Computed values

PbSiGe2 [R3m] | DFT (PBE) | electronic density of states near the Fermi level (within about 0.2 eV) 0.142 states/eV per atom | Hill-averaged shear modulus G$_H$ 27.42 GPa | Young's modulus (Voigt–Reuss–Hill average) 68.82 GPa | elastic constant C$_{11}$ 84.81 GPa | elastic constant C$_{12}$ 29.50 GPa | elastic constant C$_{13}$ 25.38 GPa
TiMo$_3$CN$_3$ [No. 156] | TPSS | electronic density of states near the Fermi level (within about 0.4 eV) 0.447 states/eV per atom
(11-20) AlCu$_2$InO$_4$ surface [No. 164], 4.7 Å film | MACE-MPA-0 (machine-learned potential) | γ$_{surf}$ 0.89 J m-2
SrAl$_2$Si$_2$ [No. 164], Zn-on-Al substitution (Zn$_{Al}$), 1 in 12 | DFT (PBE) | unit-cell edge length a 4.198 angstrom | cell length c 7.464 angstrom | average distance from the dopant site to its 4 nearest neighbors 2.566 angstrom | volume change per atom -0.024 %
AlN, two-dimensional structure | PBE+D3 | ionization energy 5.32 eV
(010) TiO$_2$-II surface, 8.2 Å film | MACE-MPA-0 (machine-learned potential) | γ$_{surf}$ 0.74 J m-2; vs lab value: TiO2 (rutile, P42/mnm): mean surface energy = 2.2 J/m² (anhydrous surface)
ZrSi5C6 [R3] | HSE06@PBE | calculated largest spacing between adjacent energy levels near the Fermi level 2.103 eV | calculated energy gap between occupied and unoccupied states 2.103 eV
(100) RuIr$_5$ surface [No. 12], 4.4 Å film | DFT (r2SCAN) | electronic density of states near the Fermi level (within about 0.2 eV) 1.274 states/eV per atom